CrNaF₆ (Fm3̄m) (in the NaMoF₆ lattice) was studied in BLYP (remark: doubtful: the average over energy may be far from the value at the Fermi level itself, and can even change the other way), where its density of states within about 0.2 eV of the Fermi energy equals 1.013 states/eV per atom.
Within DFT-PBEsol, La₈Sb₃As₂S₃ (C2/m) (uniaxial [001] strain of +0.5%) is found to have a density of states within about 0.4 eV of the Fermi energy of 0.383 states/eV per atom, an E(ε) − E(0) of 0.173 meV per atom and a stress along the uniaxial loading direction (positive for tension) of 0.387 GPa.